First-principles data

* BiF3 (P63/mmc, no. 194), at 5 GPa: r2SCAN median energy of the optical transitions 8.505 eV